interstitial O near the interface of amorphous HfO2 on amorphous In3GaZn2O8, 5.9 Å into the amorphous HfO2 from interface 1, bonded to 2 Hf + 1 O at charge +2, bonded to 3 Hf at charge -2 by r2SCAN (remark: one site in one model; the glass itself may hold the carrier; includes a wider rearrangement of the stack; the defect moves or rebonds away from this site; not converged with the cell's size; the same calculation in HSE06 missed its lab check) -> thermodynamic charge-state transition energy (0/-2) measured from the valence band top of amorphous In3GaZn2O8 0.49 eV
substitutional Al on an In site with added H near the amorphous Al2O3/amorphous In3GaZn2O8 interface, 6.6 Å deep in a-In3GaZn2O8, measured from interface 1 by TASK (remark: one site in one model; one charge is only metastable; the glass itself may hold the carrier; includes a wider rearrangement of the stack; the same calculation in HSE06 missed its lab check) -> thermodynamic charge-state transition energy (+3/+1) measured from the valence band top of amorphous In3GaZn2O8 -0.62 eV